First-principles data

Q: What does DFT-PBEsol give for Zr2RuGe2 in P4/mbm, No. 127 (uniaxial strain ∥ [110]: +1%, transverse dimensions constant)?
A: The D(E) averaged from about 0.2 eV below to about 0.2 eV above EF is 0.352 states/eV per atom, the strain-induced change in total energy is 1.716 meV/atom and the σ (uniaxial, tension positive) is 3.124 GPa.

Task: estimate the LAK result for WRu2Ni in P4/mmm, No. 123.
Answer: volume 13.9 Å^3/atom